DFT results

Within optB88-vdW//rev-vdW-DF2, Me-amd adsorbed on Si-terminated IrSi(011) (axes b < a < c) (Me-amd: N,N'-dimethylacetamidinate) (remark: the same calculation in rev-vdW-DF2 missed its lab check) is found to have a ΔE_f (vs. CH₄(g), NH₃(g), H₂(g)) of 2.33 eV.